DFT-LDA predicts that YLaN2 (P4/mmm) (in the YLuN2 lattice) has a mean NN distance of 2.368 Å and a mean distance between the lanthanum site and the 6 closest atoms of 2.369 Å.
DFT (PBE) gives K3Ta2NbO9 (P4/mmm) a CBM effective mass of 0.39 m0.
WC predicts that NbV (Cmmm) has an electronic density of states near the Fermi level (within about 0.2 eV) of 1.601 states/eV per atom and a ⟨v_F⟩ of 4.003 10⁵ m/s.
DFT (PBEsol) predicts that Cd3Se3O10 (P2_1) (-1.5% (010) biaxial strain) has a strain energy per atom of 2.095 meV per atom and an average of the two in-plane principal stresses (tension taken as positive) of -1.347 GPa.
GW (G0W0@PBE) predicts that ordered Mg0.5Zn0.5F2 (Cmmm) (-2.25% (001) biaxial strain) has a calculated E_g^dir of 9.295 eV.
DFT-LDA predicts that ordered Ba0.5Sr0.5ZrO3 (Amm2) has a CBM effective mass of 0.52 m0.
PBE0 gives LiOH (Cmcm) a calculated band gap of 6.31 eV.
PET-OMat-S (machine-learned potential) predicts that MoAl2 (P4/mmm) ((001)-plane biaxial strain: +1.5%, cell clamped out of plane) has a frequency of the lowest Γ-point optical mode (negative values denote imaginary frequencies) of 163.4 cm⁻¹.
HSE06@PBE gives Cd3SeTe2 (Imm2) ((010)-plane biaxial strain: +1.5%, cell clamped out of plane) a calculated E_g^dir of 1.148 eV.
DFT-LDA gives LiPt2Ge (Fm-3m) an electronic density of states near the Fermi level (within about 0.2 eV) of 0.545 states/eV per atom and a ⟨v_F⟩ of 5.723 10⁵ m/s.
r2SCAN meta-GGA predicts that Fe2SeTe (Pmmn) has an electronic density of states near the Fermi level (within about 0.2 eV) of 0.882 states/eV per atom, a degree of spin polarisation around E_F of -39.12 % and a highest spin magnetic moment among all atomic sites of 2.411 Bohr magnetons.
DFT (PBEsol) gives V2InC (P6_3/mmc) ([1-100] axis strained uniaxially by +1.5%) a lattice parameter a of 3.018 Å, a length of lattice vector c of 13.39 Å, a density of 7.257 g/cc, a mean NN distance of 2.235 Å, a minimum distance from V to its nearest neighbors of 2.018 Å and a maximum first-shell V–neighbour separation r_max of 2.034 Å.